Simulation summary

r²SCAN+rVV10 predicts that ScTi$_4$P$_5$ [R-3m] has a formation energy of -1.4 eV/atom.
r²SCAN+rVV10 gives Be$_2$CON$_2$ [P6$_3$mc] a formation energy of -1.2 eV/atom.
r²SCAN predicts that Mo$_3$Ag$_2$Si$_5$ [P4/nmm] has a formation energy of -0.2 eV/atom.
r²SCAN predicts that Cu2TaO4 [Ccc2] has a formation energy of -1.8 eV/atom.
In experiments on ThN (Fm-3m), the formation enthalpy is -93.5 kcal/mol, or -2.03 eV/atom (single crystal, 298 K). r²SCAN predicts that rock-salt ThN has a formation energy of -1.7 eV/atom.
LAK gives K$_5$SiP$_3$ [P2$_1$/c] a formation energy of -0.5 eV/atom.
r²SCAN gives Fe8Ge2Si9 [Cmmm] a formation energy of -0.1 eV/atom.
r²SCAN+U predicts that Ru$_2$VO$_4$F$_2$ [C2/m] has a formation energy of -1.8 eV/atom.
r²SCAN gives Au$_2$GeMoO$_6$ [P2$_1$/m] a formation energy of -1.3 eV/atom.
r²SCAN predicts that TiCr$_2$In [P4mm] has a formation energy of -0.1 eV/atom.
r²SCAN gives ScMnSi [Pnma] a formation energy of -0.7 eV/atom.
r²SCAN+rVV10 gives MgSO$_2$ [P-1] a formation energy of -2.0 eV/atom.